4H-silicon carbide, W replacing Si (W_Si), 2a site, CN = 4 (C), d_avg = 1.88 Å by HSE (remark: a charge may not be stable) -> q_min (lowest stable charge state) -1 e
HfZrO4 [P21], Gd on Zr's site, an ordered alloy by r2SCAN with HSE06 band edges (remark: this method missed its lab check) -> q_min (lowest stable charge state) -1 e
monoclinic ZrO2 [P21/c], Mn on Zr's site by r2SCAN with HSE06 band edges (remark: this method missed its lab check) -> q_min (lowest stable charge state) -2 e
monoclinic hafnia [No. 14], interstitial N (N_i) by r2SCAN with HSE06 band edges (remark: a lower state may be missing; the guest may have taken a host atom's site; a further charge may be stable) -> q_min (lowest stable charge state) -3 e
alpha-silicon nitride, Br replacing N (Br_N), 6c Wyckoff site, 3 Si neighbors, mean distance 1.73 Å by DD-RSH-CAM (remark: a further charge may be stable; the carriers may be the host's own; a charge may not be stable) -> q_min (lowest stable charge state) -4 e
2H-tungsten disulphide [No. 194], C replacing W (C_W) by r2SCAN+rVV10 with HSE06 band edges (remark: a charge may not be stable) -> q_min (lowest stable charge state) -2 e